Calculated properties

We ran PBE0-D3(BJ)//ωB97X-D3(BJ) on the gas-phase dissociative ionization e⁻ + AsBr → As⁺ + Br + 2 e⁻ (remark: not checked against measurements; an atom's spin-orbit lowering may be too small) and found that its thermochemical threshold energy at 0 K is 12.56 eV.
When substitutional Pd on the Al sublattice paired with a single Al vacancy in Al₃Pd₂ (P3̄m1, no. 164) is calculated with GGA-PBEsol (remark: not checked against measurements; its lowest form is 2 × Al vacancy plus Pd interstitial), the binding energy (positive if they attract) (2 × Al vacancy and Pd interstitial) is 0.40 eV.
When an O atom (bonded to 2 Si at 1.57 Å with an angle of 173°; 6.1 Å into the amorphous SiO2 from the interface) in a stack of amorphous SiO₂ capped with amorphous ZrO₂ is calculated with PBEsol ΔSCF on HSE06 geometries (remark: atoms' shifts narrowly missed their lab check; one small model of the interface; includes this model's interface dipole), the core-level O 1s binding-energy shift (relative to the mean line inside the amorphous ZrO2) is 1.74 eV, the initial-state part of the O 1s shift (relative to the mean line inside the amorphous ZrO2) is -0.27 eV and the final-state (screening) part of the O 1s shift (relative to the mean line inside the amorphous ZrO2) is 2.01 eV.
When ZrO₂ (polar orthorhombic Pca2₁) doped with La on 12.5% of the cation sublattice and charge-balanced by vacancies on 3.12% of O sites ((001) film, +2% biaxial strain, one Zr₂₈La₄O₆₂ SQS) is calculated with r²SCAN (remark: not checked against measurements; the polar phase is strongly distorted), the theoretical band gap (counting any defect levels) is 4.16 eV.
When magnesium substituting for copper in AlCu (C2/m, no. 12) (Cu site, Wyckoff position 4i, nearest neighbor Al at 2.49 Å, β = 125°) is calculated with r²SCAN, the relaxation volume (240-site supercell) is 9.6 Å³, the distance from the defect atom to the nearest Cu atom is 2.55 Å, the displacement of the Mg defect atom from the center of its site is 0.12 Å and the Bader charge of the Mg defect atom is 1.56 e.
When a two-atom system of uncharged Ar and Cd in free space (zero of energy at infinitely separated atoms, lowest electronic state obtained) is calculated with scalar-relativistic r2SCAN (remark: not checked against measurements), the interaction energy (2.2 Å apart) is 1.970 eV, the interaction energy (2.4 Å apart) is 1.076 eV, the interaction energy (2.6 Å apart) is 0.592 eV, the interaction energy (2.8 Å apart) is 0.322 eV, the interaction energy (3 Å apart) is 0.171 eV and the interaction energy (3.25 Å apart) is 0.073 eV.
When the nearest metal to an H on metal at an O vacancy holding one H (charge +1) in amorphous In-Ga-Zn oxide (In:Ga:Zn = 3:1:2) is calculated with HSE06 ΔSCF on r2SCAN geometries (remark: not checked against measurements; a learned potential made the glass; without the cell's charged background, about 0.2 eV higher per unit of positive charge; some sites include a lasting rearrangement of the glass), the core-level Zn 2p binding-energy shift (relative to its element's mean in the defect-free film, mean over 8 sites where that is Zn) is 0.28 eV, the core-level Zn 2p binding-energy shift (relative to its element's mean in the defect-free film, lowest of 8 sites where that is Zn) is -0.02 eV and the core-level Zn 2p binding-energy shift (relative to its element's mean in the defect-free film, highest of 8 sites where that is Zn) is 0.54 eV.
When the attack of aqueous HF₂⁻, accompanied by NH₄⁺, that breaks the Ge–Ge bond of the Ge cluster model Ge(GeH₃)(OH)₂-GeH₃ (direct mechanism with no adduct intermediate, 3 additional explicit waters, preformed etchant complex at 1 mol/L) is calculated with ωB97M-V/C-PCM//B3LYP-D4 (remark: this method missed its lab check; ωB97M-V's barriers for Ge and SiGe are far above those from measured etch rates), the Gibbs energy barrier at 25 °C (largest rise from the reactants or any minimum reached first) is 127.8 kJ/mol and the log10 of the Eyring rate per bond in s⁻¹ (25 °C, 1 mol/L of preassociated etchant) is -9.6.
We ran optB88-vdW//rev-vdW-DF2 on CO* on Si-terminated C54-TiSi₂(111) (remark: the same calculation in rev-vdW-DF2 missed its lab check) and found that its adsorption energy (negative if bound) is -1.28 eV and its formation energy (against CH4(g), H2O(g) and H2(g)) is 1.35 eV.
When gaseous Rh(allyl)(CO)2 (name: (allyl)dicarbonylrhodium) is calculated with PBE0-D3(BJ)//ωB97X-D3(BJ) (remark: not checked against measurements), the vertical ionization energy is 8.03 eV, the adiabatic ionization energy is 7.88 eV, the adiabatic electron affinity is 0.45 eV and the anion vertical detachment energy is 1.07 eV.
When the elementary step Rh(cyclo[CCHCHCHCH])(COD)* → Rh(COD)* + cyclo[CCHCHCHCH]* over Rh(111) (cod: 1,5-cyclooctadiene) is calculated with optB88-vdW//rev-vdW-DF2 (remark: this method puts whole depositions too far uphill), the reaction energy (each species adsorbed separately) is 0.55 eV.
We ran r²SCAN on Ni₄YB (P6/mmm, no. 191) (remark: not checked against measurements) and found that its share of the projected density of states at the Fermi level (Y s orbitals) is 5 %, its share of the projected density of states at the Fermi level (Y d orbitals) is 13 %, its share of the projected density of states at the Fermi level (Ni s orbitals) is 6 %, its share of the projected density of states at the Fermi level (Ni p orbitals) is 4 %, its share of the projected density of states at the Fermi level (Ni d orbitals) is 61 % and its share of the projected density of states at the Fermi level (B s orbitals) is 1 %.
When the reaction [C5H13O2Si]* + Hf(OtBu)4 → OtBu* + [C5H13O2Si]Hf(OtBu)3* (Hf(OtBu)4 = tetrakis(tert-butoxo)hafnium) at a full inhibitor layer of trimethoxy(propyl)silane (bound by Si(nPr)(OMe)3 → SiC5H13O2* + CH2O* + ½ H2; 2.0 per nm²) on clean tungsten (110) surface (lateral cell area 1.48 nm², under 10 Pa of gas) is calculated with transition-state theory on r2SCAN+rVV10 (remark: not checked against measurements; from a constrained structure, not a true saddle; the final products' energy is unknown; with estimated vibrations), the log10 of the net rate per site in s⁻¹, ignoring competing reactions (150 °C) is -58.6, the log10 of the net rate per site in s⁻¹, ignoring competing reactions (250 °C) is -48.8 and the log10 of the net rate per site in s⁻¹, ignoring competing reactions (350 °C) is -42.1.
When the reaction CHCHCHC(C)CH* → CHCHCH* + CHCC* on Ni-terminated δ-Ni2Si(100) (axes b < a < c) is calculated with harmonic transition-state theory on RPBE//rev-vdW-DF2, the log10 of the forward rate constant in s⁻¹ (200 °C) is -2.2, the log10 of the forward rate constant in s⁻¹ (300 °C) is 0.6, the log10 of the forward rate constant in s⁻¹ (400 °C) is 2.5 and the log10 of the backward rate constant in s⁻¹ (300 °C, per site at unit coverages) is 1.9.
We ran RPBE-D3//r2SCAN+rVV10 on CH₃F adsorbed on OH-terminated amorphous HfO₂ (6.7 OH nm⁻²) (non-dissociative adsorption, θ = 0.84 nm⁻²) (remark: not checked against measurements; one small patch, and a learned potential made the glass) and found that its adsorption energy (negative if bound) is -0.42 eV.
When a parallel bilayer of ZrSe2 on GaSe in AbbA AbC stacking (stacking listed bottom to top, anions in uppercase, layers strained to a common in-plane lattice constant) is calculated with optB86b-vdW (remark: not checked against measurements; sensitive to the choice of valence shells), the energy relative to AbbA BcA stacking is 77.93 meV per unit cell and the interlayer spacing between the facing atomic planes is 3.694 Å.
We ran r²SCAN on Sb on Si's site in α-quartz SiO2 (P3221) (charge -1, atom: O with 1 Si at 1.59 Å and 1 Sb at 1.98 Å, 2.0 Å from the defect) and found that its Bader charge of O (ground state) is -1.47 e and its change in the Bader charge of O (from the perfect crystal) is 0.15 e.
When an O atom (bonded to 2 In, 1 Ga and 1 Zn; 3.71 Å from the defect) at interstitial H (charge -1; as a hydroxyl; nearest metals Ga at 2.4 Å, In at 2.6 Å, Zn at 2.9 Å, Ga at 3.1 Å and Ga at 3.3 Å) in amorphous In-Ga-Zn oxide (In:Ga:Zn = 1:1:2) is calculated with r²SCAN (remark: such values missed their lab check; a learned potential made the glass; metals trap two of the electrons, and in HSE06 such forms are almost never as stable as charge +1; includes a lasting rearrangement of the glass; the sign means little, as η is near 1), the quadrupole coupling C_Q of ¹⁷O is -3.22 MHz and the field-gradient asymmetry η is 0.97.
When free-standing defect-free H-phase MoS₂ monolayer with one Na adatom, at 4% biaxial tensile strain is calculated with RPBE on r2SCAN+rVV10 geometries (remark: not checked against measurements), the barrier to pass through the sheet from where it lands is 5.74 eV.
We ran r2SCAN with HSE06 band edges on silicon substituting for calcium in fluorite CaF₂ (remark: the host's gap may be too narrow) and found that its transition level above valence band (+2/0) is 6.08 eV, its transition level below conduction band (+2/0) is 3.36 eV, its transition level above valence band (0/-1) is 7.80 eV and its transition level below conduction band (0/-1) is 1.65 eV.
When the third intermediate in the aqueous cleavage of the Si-H bond of Si(NH2)3-H (a cluster model of hydrogen-rich nitride or polysilazane) by water (3 further explicit waters, in pure water, associative path; at this point: with the bond broken and a new group on the center) is calculated with ωB97M-V/SMD//B3LYP-D4, the intrinsic atomic orbital charge on the central Si is 1.79 e and the intrinsic atomic orbital charge on the leaving H is -0.58 e.
We ran PBE0-D3(BJ)//ωB97X-D3(BJ) on the gas-phase electron-impact dissociative ionization e + SiHClI → SiHCl⁺ + I + 2e (remark: not checked against measurements) and found that its thermochemical threshold energy at 0 K is 11.15 eV.
We ran detailed balance with unit sticking on optB88-vdW//rev-vdW-DF2 on SiH3N(CH3)2 adsorbed on Si-terminated NiSi2(111) (remark: the same calculation in rev-vdW-DF2 missed its lab check on binding energies) and found that its log10 of the desorption rate constant in s⁻¹ (200 °C) is 8.7, its log10 of the desorption rate constant in s⁻¹ (300 °C) is 10.3 and its log10 of the desorption rate constant in s⁻¹ (400 °C) is 11.4.
When the reaction toluidine → C7H8N* + H* (by N-H scission; toluidine = p-toluidine) on clean copper (111) surface (0.88 nm² supercell) is calculated with RPBE//r2SCAN+rVV10 (remark: not checked against measurements), the reaction energy (from the separated reactants to the adsorbed products, with the surface annealed) is 1.42 eV.
When a Si atom (bonded to 4 O at 1.60 to 1.63 Å; 4.6 Å into the amorphous SiO2 from the electrode's outer plane) in a stack of sandwich of non-crystalline SiO₂ between TiN(001) slabs (oxygen content raised by 1.7 atoms per nm²) is calculated with LAK ΔSCF on r2SCAN geometries (remark: atoms' shifts narrowly missed their lab check; one small model of the interface; the shift's zero is unsure by a few tenths of an eV; the frozen core made Si's shifts 12% too large in test molecules), the core-level Si 2p binding-energy shift (relative to the mean line 3 to 5.5 Å from the metal in the amorphous SiO2) is 0.17 eV.
We ran HSE06 on r2SCAN geometries on F on an interstitial site at the Shockley partial with a 30° angle between Burgers vector and dislocation line in Si (Fd3̄m, no. 227) (Burgers vector 1/6⟨112⟩, line along ⟨110⟩, glide plane (111), core structure: glide set, with its core atoms paired along the line, one defect per 15.4 Å of line) (remark: the same calculation in r2SCAN missed its lab check) and found that its binding energy to the dislocation (positive if they attract, Fermi level at mid-gap, charge -1 at the core and +1 in the bulk) is 0.77 eV, its binding energy to the dislocation (positive if they attract, charge +1) is 0.77 eV and its binding energy to the dislocation (positive if they attract, charge -1) is 1.28 eV.
We ran r2SCAN+rVV10 on anatase TiO2 with 1 Al for Ti and 1 interstitial Li in 16 formula units (lowest arrangement found, stress-free, space group C2) (remark: not checked against measurements) and found that its share of O in the valence band edge is 0.97 and its share of Ti in the conduction band edge is 0.97.
We ran scalar-relativistic r2SCAN on a two-atom system of uncharged Sc and Fe in free space (lowest of the calculated electronic states) and found that its highest occupied orbital energy (1.1 Å apart) is -3.04 eV, its highest occupied orbital energy (1.2 Å apart) is -3.04 eV, its highest occupied orbital energy (1.3 Å apart) is -3.12 eV, its highest occupied orbital energy (1.4 Å apart) is -3.26 eV, its highest occupied orbital energy (1.5 Å apart) is -3.17 eV and its highest occupied orbital energy (1.6 Å apart) is -3.71 eV.
When the conversion of Sc(OH)₂(OSc(OH)₂(H₂O))(H₂O) into ScF(OH)₂(H₂O) and Sc(OH)₃(H₂O) by reaction with HF in water (purely implicit solvation in pure water, undissociated molecules at 1 M) is calculated with r2SCAN-D4/SMD//B3LYP-D4 (remark: checked against only a few measurements; the continuum hydrates HF too weakly), the Gibbs energy of reaction at 25 °C is -28.5 kJ/mol.
We ran r2SCAN (VASP) on Tl substituting for Si at the (0001) single Shockley-type stacking fault, (3,1) in Zhdanov notation, in SiC (P6₃mc, no. 186) (4H polytype, Zhdanov stacking sequence running towards the silicon face, in the -1 charge state) (remark: not checked against measurements; uncertain by about 0.005 eV from the potential step across the fault) and found that its segregation energy (on the site nearest the fault plane, negative if bound, from the bulk's hexagonal site, from the side of the polar fault on which the guest's energy is lower) is 0.021 eV and its segregation energy (on the lowest site near the fault, negative if bound, from the bulk's hexagonal site, from the side of the polar fault on which the guest's energy is lower) is -0.070 eV.
We ran ωB97M-V/SMD//B3LYP-D4 with 12 explicit outer waters and a learned potential's vibrations on the aqueous conversion of [Mo(OH)3(H2O)3]⁺ (octahedral, triplet) to [MoO(OH)(H2O)4]⁺ (octahedral, singlet) (balanced with H2O(l)) (remark: not checked against measurements; unsure by about 10 kJ/mol) and found that its standard Gibbs energy change at 25 °C is 4.0 kJ/mol.
We ran r2SCAN with semicore states on a Zn atom (bonded to 5 O at 1.97 to 2.28 Å) in amorphous In-Ga-Zn oxide (In:Ga:Zn = 4:1:1) (defect-free, quenched sample 4) (remark: such values missed their lab check; a learned potential made the glass) and found that its quadrupole coupling C_Q of ⁶⁷Zn is -18.1 MHz.